DFT results

At the one-shot HSE06 on r²SCAN+rVV10 orbitals and geometries level, a freestanding Hf0.5Zr0.5O2 membrane with (100) faces and 8 cation layers, derived from the tetragonal P42/nmc polymorph (indexed using lattice parameters 3.6, 3.6 and 5.2 Å, Hf planes alternating with Zr planes, 2 exchange(s) of type O → 2 F per 37 Å² on each of the two surfaces) (remark: not checked against measurements; it may have no barrier to the lower form; only metastable; the k-mesh can miss a band edge) shows an average ionization potential of the two surfaces of 10.62 eV, a χ (mean of both faces) of 4.42 eV and a calculated band gap E_g (counting any surface states) of 6.20 eV.
According to r²SCAN+rVV10, a free-standing (011) film of 5 cation layers cut from polar orthorhombic (Pmn21) HfO2 (indexed on a 3.4 × 5.1 × 3.8 Å cell, 1×2 cell, with 1 × (O²⁻ added on the positive face and O²⁻ taken off on the negative face) per 87 Å² cell) (remark: the same calculation in HSE06 missed its lab check; it may have no barrier to the lower form; only metastable; the k-mesh can miss a band edge) has a depth of the bulk valence band maximum below the vacuum level of the positive polar face of 7.38 eV and a bulk-referenced IP on the negative side of the polarization of 7.92 eV.
According to one-shot HSE06 on r²SCAN+rVV10 orbitals and geometries, a polar o-phase (Pca21) ZrO2 (011) film with 10 layers of metal ions and vacuum on both sides (without surface passivation, polar axis along [001], surfaces designated by the film's polarization as cut) (remark: not checked against measurements; the film left that phase as it relaxed, and what it became depends on the search; the k-mesh can miss a band edge) has an IP of the P+ surface of 6.94 eV, an ionization energy (IE) at the face with negative polarization charge of 6.94 eV, a χ (P⁺ surface) of 1.61 eV, an electron affinity χ of the negatively poled surface of 1.61 eV and a calculated band gap E_g (counting any surface states) of 5.33 eV.